DFT results

At the r²SCAN+rVV10 level, Cl₆IRb (C2/c) shows a band-gap shift per unit pressure of -89.3 meV/GPa, a calculated ∂Eg/∂(ln V) of 1.34 eV, a calculated volume deformation potential of the minimum direct band gap of 0.84 eV and a bulk modulus −V(∂P/∂V) of 15.0 GPa.

According to r²SCAN+U, La2NiO3F2 (Cccm) has a band-gap shift per unit pressure of -10.9 meV/GPa, a calculated ∂Eg/∂(ln V) of 1.15 eV, a calculated volume deformation potential of the minimum direct band gap of 1.01 eV, a relative change in magnetic moment per unit volumetric strain, (dM/M)/(dV/V) of 0.08 and a bulk modulus −V(∂P/∂V) of 105 GPa.